Calculated properties

When CdNiO2 (Pmmm, No. 47) (at the lattice parameters of MgNiO2) is calculated with WC, the magnetic moment is 0.0 μB per atom. When V2Al5Fe (Cmmm) is calculated with r²SCAN, the magnetic moment is 0.6 μB per atom. When MnRu2PtNi4 (P4/mmm, No. 123) (at the lattice parameters of MnCo2PtNi4) is calculated with vdW-DF-cx, the magnetic moment is 0.2 μB per atom. We ran r²SCAN on Mn3In2Si (Cmmm) (remark: doubtful: the cells may differ in a second way, such as a distortion that only some of them made, so their differences needn't come from the stated change) and found that its magnetic moment is 1.5 μB per atom.